First-principles data

compound, case, method, remark, result
gaseous Ta(NEt)Br3, name: tribromo(ethylimido)tantalum, ωB97M-V//ωB97X-D3(BJ), -, N 2p contribution to the orbital from which the electron is removed in vertical ionisation 48 %; Br 4p contribution to the orbital from which the electron is removed in vertical ionisation 25 %; Ta 5d contribution to the orbital from which the electron is removed in vertical ionisation 13 %; H 1s contribution to the orbital from which the electron is removed in vertical ionisation 9 %; C 2p contribution to the orbital from which the electron is removed in vertical ionisation 4 %; RMS radius of the vertically ionized orbital 2.0 Å
gaseous ZnH(hmds), name: (bis(trimethylsilyl)amido)hydridozinc, ωB97M-V//ωB97X-D3(BJ), -, N 2p contribution to the orbital from which the electron is removed in vertical ionisation 67 %; C 2p contribution to the orbital from which the electron is removed in vertical ionisation 23 %; RMS radius of the vertically ionized orbital 1.9 Å
gaseous Sn(NEtMe)4, name: tetrakis(ethylmethylamido)tin, ωB97M-V//ωB97X-D3(BJ), -, N 2p contribution to the orbital from which the electron is removed in vertical ionisation 77 %; H 1s contribution to the orbital from which the electron is removed in vertical ionisation 14 %; C 2p contribution to the orbital from which the electron is removed in vertical ionisation 6 %; RMS radius of the vertically ionized orbital 2.0 Å
gaseous SiMe(NMe2)3, name: tris(dimethylamino)(methyl)silane, ωB97M-V//ωB97X-D3(BJ), -, N 2p contribution to the orbital from which the electron is removed in vertical ionisation 69 %; H 1s contribution to the orbital from which the electron is removed in vertical ionisation 17 %; C 2p contribution to the orbital from which the electron is removed in vertical ionisation 8 %; RMS radius of the vertically ionized orbital 2.3 Å
gaseous NFBr, name: bromofluoronitrogen, ωB97M-V//ωB97X-D3(BJ), -, N 2p contribution to the orbital from which the electron is removed in vertical ionisation 58 %; Br 4p contribution to the orbital from which the electron is removed in vertical ionisation 28 %; F 2p contribution to the orbital from which the electron is removed in vertical ionisation 12 %; RMS radius of the vertically ionized orbital 1.4 Å
gaseous GeF4(NCMe), name: (acetonitrile)tetrafluorogermanium, ωB97M-V//ωB97X-D3(BJ), -, N 2p contribution to the orbital from which the electron is removed in vertical ionisation 34 %; F 2p contribution to the orbital from which the electron is removed in vertical ionisation 31 %; C 2p contribution to the orbital from which the electron is removed in vertical ionisation 27 %; H 1s contribution to the orbital from which the electron is removed in vertical ionisation 6 %; RMS radius of the vertically ionized orbital 2.1 Å
gaseous ZnCl(Me-amd), "name: chloro(N,N'-dimethylacetamidinato)zinc", ωB97M-V//ωB97X-D3(BJ), -, N 2p contribution to the orbital from which the electron is removed in vertical ionisation 86 %; H 1s contribution to the orbital from which the electron is removed in vertical ionisation 10 %; RMS radius of the vertically ionized orbital 1.8 Å
gaseous BH(NH2)2, name: diaminoborane, ωB97M-V//ωB97X-D3(BJ), -, N 2p contribution to the orbital from which the electron is removed in vertical ionisation 100 %; RMS radius of the vertically ionized orbital 1.6 Å
gaseous InMe2(NC4H8), name: dimethyl(pyrrolidino)indium, ωB97M-V//ωB97X-D3(BJ), -, N 2p contribution to the orbital from which the electron is removed in vertical ionisation 72 %; H 1s contribution to the orbital from which the electron is removed in vertical ionisation 13 %; C 2p contribution to the orbital from which the electron is removed in vertical ionisation 6 %; In 5p contribution to the orbital from which the electron is removed in vertical ionisation 6 %; RMS radius of the vertically ionized orbital 1.5 Å
gaseous ZrH(NHMe)3, name: hydridotris(methylamido)zirconium, ωB97M-V//ωB97X-D3(BJ), -, N 2p contribution to the orbital from which the electron is removed in vertical ionisation 74 %; H 1s contribution to the orbital from which the electron is removed in vertical ionisation 14 %; Zr 4d contribution to the orbital from which the electron is removed in vertical ionisation 7 %; RMS radius of the vertically ionized orbital 1.6 Å
gaseous ZnMe(Me-amd), "name: (N,N'-dimethylacetamidinato)(methyl)zinc", ωB97M-V//ωB97X-D3(BJ), -, N 2p contribution to the orbital from which the electron is removed in vertical ionisation 87 %; H 1s contribution to the orbital from which the electron is removed in vertical ionisation 10 %; RMS radius of the vertically ionized orbital 1.8 Å
gaseous SnF2(NH2)2, name: diamidodifluorotin, ωB97M-V//ωB97X-D3(BJ), -, N 2p contribution to the orbital from which the electron is removed in vertical ionisation 89 %; F 2p contribution to the orbital from which the electron is removed in vertical ionisation 5 %; RMS radius of the vertically ionized orbital 1.6 Å
gaseous InMe2(NiPr2), name: (diisopropylamido)dimethylindium, ωB97M-V//ωB97X-D3(BJ), -, N 2p contribution to the orbital from which the electron is removed in vertical ionisation 73 %; C 2p contribution to the orbital from which the electron is removed in vertical ionisation 13 %; In 5p contribution to the orbital from which the electron is removed in vertical ionisation 6 %; RMS radius of the vertically ionized orbital 1.6 Å
gaseous CH2FCN, name: fluoroacetonitrile, ωB97M-V//ωB97X-D3(BJ), -, N 2p contribution to the orbital from which the electron is removed in vertical ionisation 44 %; C 2p contribution to the orbital from which the electron is removed in vertical ionisation 35 %; H 1s contribution to the orbital from which the electron is removed in vertical ionisation 11 %; F 2p contribution to the orbital from which the electron is removed in vertical ionisation 7 %; RMS radius of the vertically ionized orbital 1.6 Å
gaseous Sn(NH2)2, name: diamidotin, ωB97M-V//ωB97X-D3(BJ), -, N 2p contribution to the orbital from which the electron is removed in vertical ionisation 99 %; RMS radius of the vertically ionized orbital 1.8 Å
gaseous SiF(NH2)3, name: triaminofluorosilane, ωB97M-V//ωB97X-D3(BJ), -, N 2p contribution to the orbital from which the electron is removed in vertical ionisation 98 %; RMS radius of the vertically ionized orbital 1.8 Å
gaseous ScH(NHMe)2, name: hydridobis(methylamido)scandium, ωB97M-V//ωB97X-D3(BJ), -, N 2p contribution to the orbital from which the electron is removed in vertical ionisation 79 %; H 1s contribution to the orbital from which the electron is removed in vertical ionisation 11 %; Sc 3d contribution to the orbital from which the electron is removed in vertical ionisation 6 %; RMS radius of the vertically ionized orbital 1.7 Å
gaseous BH2(NEtMe), name: (ethylmethylamino)borane, ωB97M-V//ωB97X-D3(BJ), -, N 2p contribution to the orbital from which the electron is removed in vertical ionisation 59 %; B 2p contribution to the orbital from which the electron is removed in vertical ionisation 14 %; H 1s contribution to the orbital from which the electron is removed in vertical ionisation 13 %; C 2p contribution to the orbital from which the electron is removed in vertical ionisation 11 %; RMS radius of the vertically ionized orbital 1.5 Å
gaseous AlF3(NHMe2), name: (dimethylamine)trifluoroaluminium, ωB97M-V//ωB97X-D3(BJ), -, N 2p contribution to the orbital from which the electron is removed in vertical ionisation 46 %; F 2p contribution to the orbital from which the electron is removed in vertical ionisation 20 %; H 1s contribution to the orbital from which the electron is removed in vertical ionisation 17 %; C 2p contribution to the orbital from which the electron is removed in vertical ionisation 12 %; RMS radius of the vertically ionized orbital 1.9 Å
gaseous GeCl2(NMe2)2, name: dichlorobis(dimethylamino)germane, ωB97M-V//ωB97X-D3(BJ), -, N 2p contribution to the orbital from which the electron is removed in vertical ionisation 70 %; H 1s contribution to the orbital from which the electron is removed in vertical ionisation 17 %; Cl 3p contribution to the orbital from which the electron is removed in vertical ionisation 5 %; C 2p contribution to the orbital from which the electron is removed in vertical ionisation 4 %; RMS radius of the vertically ionized orbital 1.8 Å
gaseous In(NEtMe)3, name: tris(ethylmethylamido)indium, ωB97M-V//ωB97X-D3(BJ), -, N 2p contribution to the orbital from which the electron is removed in vertical ionisation 76 %; H 1s contribution to the orbital from which the electron is removed in vertical ionisation 18 %; RMS radius of the vertically ionized orbital 1.9 Å
gaseous SiH2F(NsBu2), name: (di-sec-butylamino)fluorosilane, ωB97M-V//ωB97X-D3(BJ), -, N 2p contribution to the orbital from which the electron is removed in vertical ionisation 67 %; C 2p contribution to the orbital from which the electron is removed in vertical ionisation 18 %; Si 3p contribution to the orbital from which the electron is removed in vertical ionisation 4 %; RMS radius of the vertically ionized orbital 1.7 Å
gaseous MgCl(NMe2), name: chloro(dimethylamido)magnesium, ωB97M-V//ωB97X-D3(BJ), -, N 2p contribution to the orbital from which the electron is removed in vertical ionisation 77 %; H 1s contribution to the orbital from which the electron is removed in vertical ionisation 18 %; RMS radius of the vertically ionized orbital 1.5 Å
gaseous ZrF4(NHMe2), name: (dimethylamine)tetrafluorozirconium, ωB97M-V//ωB97X-D3(BJ), -, N 2p contribution to the orbital from which the electron is removed in vertical ionisation 57 %; H 1s contribution to the orbital from which the electron is removed in vertical ionisation 18 %; C 2p contribution to the orbital from which the electron is removed in vertical ionisation 10 %; F 2p contribution to the orbital from which the electron is removed in vertical ionisation 7 %; RMS radius of the vertically ionized orbital 1.7 Å
gaseous GaH(NMe2)2, name: bis(dimethylamido)hydridogallium, ωB97M-V//ωB97X-D3(BJ), -, N 2p contribution to the orbital from which the electron is removed in vertical ionisation 77 %; H 1s contribution to the orbital from which the electron is removed in vertical ionisation 19 %; RMS radius of the vertically ionized orbital 2.3 Å
gaseous Ru(NMe2)3, name: tris(dimethylamido)ruthenium, ωB97M-V//ωB97X-D3(BJ), spin-contaminated, N 2p contribution to the orbital from which the electron is removed in vertical ionisation 80 %; H 1s contribution to the orbital from which the electron is removed in vertical ionisation 17 %; RMS radius of the vertically ionized orbital 2.5 Å
gaseous SiCl3(NSi2H6), name: trichloro(disilylamino)silane, ωB97M-V//ωB97X-D3(BJ), -, N 2p contribution to the orbital from which the electron is removed in vertical ionisation 61 %; H 1s contribution to the orbital from which the electron is removed in vertical ionisation 24 %; Cl 3p contribution to the orbital from which the electron is removed in vertical ionisation 10 %; RMS radius of the vertically ionized orbital 2.0 Å
gaseous SnMe3(NHtBu), name: (tert-butylamido)trimethyltin, ωB97M-V//ωB97X-D3(BJ), -, N 2p contribution to the orbital from which the electron is removed in vertical ionisation 75 %; C 2p contribution to the orbital from which the electron is removed in vertical ionisation 16 %; RMS radius of the vertically ionized orbital 1.7 Å
gaseous AlH2(NHMe), name: dihydrido(methylamido)aluminium, ωB97M-V//ωB97X-D3(BJ), -, N 2p contribution to the orbital from which the electron is removed in vertical ionisation 77 %; H 1s contribution to the orbital from which the electron is removed in vertical ionisation 11 %; Al 3p contribution to the orbital from which the electron is removed in vertical ionisation 7 %; RMS radius of the vertically ionized orbital 1.4 Å
gaseous SnH3(NiPr2), name: (diisopropylamido)trihydridotin, ωB97M-V//ωB97X-D3(BJ), -, N 2p contribution to the orbital from which the electron is removed in vertical ionisation 73 %; C 2p contribution to the orbital from which the electron is removed in vertical ionisation 12 %; H 1s contribution to the orbital from which the electron is removed in vertical ionisation 9 %; RMS radius of the vertically ionized orbital 1.6 Å
gaseous SiN, name: silicon mononitride, ωB97M-V//ωB97X-D3(BJ), -, N 2p contribution to the orbital from which the electron is removed in vertical ionisation 65 %; Si 3p contribution to the orbital from which the electron is removed in vertical ionisation 18 %; Si 3s contribution to the orbital from which the electron is removed in vertical ionisation 10 %; N 2s contribution to the orbital from which the electron is removed in vertical ionisation 4 %; weight of the vertical-ionisation hole orbital outside the span of the occupied free-atom shells 4 %; RMS radius of the vertically ionized orbital 1.4 Å
gaseous NH2, name: amino radical, ωB97M-V//ωB97X-D3(BJ), -, N 2p contribution to the orbital from which the electron is removed in vertical ionisation 79 %; N 2s contribution to the orbital from which the electron is removed in vertical ionisation 16 %; H 1s contribution to the orbital from which the electron is removed in vertical ionisation 4 %; RMS radius of the vertically ionized orbital 1.0 Å